According to r²SCAN, a single cobalt impurity atom in yttrium hafnium nitride YHfN2 (R-3m) has an enthalpy of solution of Co of 1.67 eV, a cobalt solution energy E_sol at saturation of 1.67 eV and a misfit volume of Co of -5.6 Å^3. At the r²SCAN level, a dilute Co solute in Zr3AlC (Cmcm) shows an enthalpy of solution of Co of 0.19 eV, a cobalt solution energy E_sol at saturation of 0.80 eV and a misfit volume of Co of -6.1 Å^3. According to GGA-PBEsol, a dilute Co solute in Ta5NbC6 (C2/m) has an enthalpy of solution of Co of 2.29 eV, a cobalt solution energy E_sol at saturation of 2.29 eV and a misfit volume of Co of -2.9 Å^3. At the r²SCAN level, a single cobalt impurity atom in scandium hafnium nitride ScHf2N2 (Immm) shows an enthalpy of solution of Co of 1.77 eV, a cobalt solution energy E_sol at saturation of 2.60 eV and a misfit volume of Co of 10.4 Å^3.